WMo2Tc3Al (P4_2/mmc); r2SCAN; magnetic moment: 0.0 μB/atom
CuBe (R-3m); PBEsol; magnetic moment: 0.0 μB/atom
CaDyTaWN4 (Pmma); r2SCAN (remark: 4f moments left out); magnetic moment: 0.0 μB/atom
ZnV2WO6 (R3); r2SCAN+U; magnetic moment: 0.0 μB/atom
Ti3Ta6O14 (P-1); r2SCAN+U (remark: the magnetic order is undecided); magnetic moment: 0.0 μB/atom
RaBa2Cu2O5 (Cmcm); r2SCAN+U; magnetic moment: 0.0 μB/atom
CsZnBi2 (I4/mmm); r2SCAN; magnetic moment: 0.0 μB/atom
ZrNb5InSb (Pmm2); r2SCAN+rVV10; magnetic moment: 0.0 μB/atom
aluminum fluoride oxide (R3m); r2SCAN+rVV10; magnetic moment: 0.0 μB/atom
ordered Hg0.4Zn0.6Se (C2); r2SCAN+rVV10; magnetic moment: 0.0 μB/atom
Y3O4F (C2/c); r2SCAN; magnetic moment: 0.0 μB/atom
HfNb7Mo4 (P-3m1); PBEsol; magnetic moment: 0.0 μB/atom
NbNiH3 (Cmcm); r2SCAN; magnetic moment: 0.0 μB/atom
Y3CN (C2/m); r2SCAN (remark: the magnetic order is undecided); magnetic moment: 0.0 μB/atom
PmMgGe (I4/mmm); r2SCAN (remark: 4f moments left out); magnetic moment: 0.0 μB/atom
Ti3GeO8 (C222); HSE06; magnetic moment: 0.0 μB/atom
titanium(IV) selenide (R-3m); r2SCAN+D4; magnetic moment: 0.0 μB/atom
YSAG (yttrium scandium aluminium garnet); r2SCAN; magnetic moment: 0.0 μB/atom
Au3AsS3 (R3c); r2SCAN+rVV10; magnetic moment: 0.0 μB/atom
LiCaCuSiS4 (I-4); r2SCAN; magnetic moment: 0.0 μB/atom
LaNi3O6 (C2/m); r2SCAN+U; magnetic moment: 0.0 μB/atom
Y9Bi2Te8 (R-3m); r2SCAN+rVV10; magnetic moment: 0.0 μB/atom
Ge4Mo3N9 (R3m); r2SCAN; magnetic moment: 0.0 μB/atom
Ba3Mn7O10 (Pmmm); r2SCAN+U; magnetic moment: 0.0 μB/atom